rev-vdW-DF2//r2SCAN+rVV10 gives the etch step (*Ge)2(*SiH)SiH + H2O2(g) → (*Ge)2SiH(OH) + *SiH(OH) (H2O2 breaking the Si-Si dimer bond; Ge in place of two of the site's Si neighbours) on Si(100)(2×1)-H, one H atop each dimer atom (1.18 nm² surface cell) (remark: r2SCAN+rVV10 missed its lab check on barriers; a higher saddle may lie on the way; a lower path may exist; its electronic state is in doubt; other bonds change too; the etchant has already bound at the start; the saddle may be that of another motion) an activation barrier (from an intermediate) of 1.70 eV and a transition-state energy (relative to the separated reactants) of 0.47 eV. optB88-vdW//r2SCAN+rVV10 gives the reaction O-H* + TiBr4 → O-TiBr3* + HBr on a-SiO2 (4.1 OH/nm²) (1.45 nm² supercell) (remark: r2SCAN+rVV10 missed its lab check on barriers; a higher saddle may lie on the way; a lower path may exist; one patch of a glass that a learned potential made; the adsorbed and transition states count from slightly different forms of the surface; the slab has a lower form) an activation barrier (from the adsorbed state) of 0.52 eV. ωB97M-V//r2SCAN+rVV10 gives the reaction N-H* + HfCl4 → N-HfCl3* + HCl (first ligand exchange) on amorphous Si3N4 with 4.3 NH2 and 4.3 NH per nm² (1.16 nm² surface cell) (remark: r2SCAN+rVV10 missed its lab check on barriers; a lower path may exist; its edge-sharing tetrahedra may be unusually reactive; one patch of a glass that a learned potential made) an activation barrier (from the adsorbed state) of 1.26 eV, a transition-state energy (relative to the separated reactants) of -1.04 eV, a reverse barrier (from an intermediate) of 0.34 eV and an overall barrier (largest rise from any state to a later one, desorption included) of 1.52 eV. RPBE//r2SCAN+rVV10 predicts that the etch step (*Ge)2(*SiBr)GeBr → (*Ge)2GeBr2 + *Si (Br moving from its neighbour; once the site has reacted with 1 Br2) on bare Si0.5Ge0.5(100), with buckled dimers (p(2×2)) (1.22 nm² surface cell) (remark: r2SCAN+rVV10 missed its lab check on barriers; a higher saddle may lie on the way; one random arrangement of the alloy; other bonds change too; the saddle covers only a later part of the step) has an activation barrier of 0.51 eV.